Simulation summary

[transition-state theory on RPBE with r2SCAN+rVV10's prefactor] a single Cu adatom at an A step (with a square microfacet), with Ag in every second site of its edge, of Cu(111) (remark: the same calculation in r2SCAN+rVV10 missed its lab check on barriers; the added element's arrangement is assumed): Γ_edge per path for hops along the step foot at 25 °C = 2e+08 s⁻¹, Γ_edge per path for hops along the step foot at 100 °C = 1.4e+09 s⁻¹, Γ_edge per path for hops along the step foot at 250 °C = 1.3e+10 s⁻¹, Γ_edge per path for hops along the step foot at 400 °C = 4.4e+10 s⁻¹
[transition-state theory on RPBE with r2SCAN+rVV10's prefactor] a single Ir adatom at a B step (with a triangular microfacet), with Cu in every second site of its edge, of Ir(111) (remark: the same calculation in r2SCAN+rVV10 missed its lab check on barriers; the adatom is metastable, as it's lower once it enters or rearranges the surface; the added element's arrangement is assumed): Γ_edge per path for hops along the step foot at 25 °C = 57 s⁻¹, Γ_edge per path for hops along the step foot at 100 °C = 7100 s⁻¹, Γ_edge per path for hops along the step foot at 250 °C = 1.8e+06 s⁻¹, Γ_edge per path for hops along the step foot at 400 °C = 3.8e+07 s⁻¹
[transition-state theory on RPBE with r2SCAN+rVV10's prefactor] single Pd adatom at a close-packed step on vicinal W(110) (remark: the same calculation in r2SCAN+rVV10 missed its lab check on barriers): Γ_edge per path for hops along the step foot at 25 °C = 3.5e+07 s⁻¹, Γ_edge per path for hops along the step foot at 100 °C = 3.1e+08 s⁻¹, Γ_edge per path for hops along the step foot at 250 °C = 3.8e+09 s⁻¹, Γ_edge per path for hops along the step foot at 400 °C = 1.5e+10 s⁻¹
[transition-state theory on PBEsol] single Ru adatom at a square-microfaceted A step of Ru(0001) whose edge has Ge in every third site (remark: the same calculation in r2SCAN+rVV10 missed its lab check on barriers; functionals disagree on its spin; the added element's arrangement is assumed): Γ_edge per path for hops along the step foot at 25 °C = 1.3e-14 s⁻¹, Γ_edge per path for hops along the step foot at 100 °C = 2.9e-09 s⁻¹, Γ_edge per path for hops along the step foot at 250 °C = 0.0035 s⁻¹, Γ_edge per path for hops along the step foot at 400 °C = 8.2 s⁻¹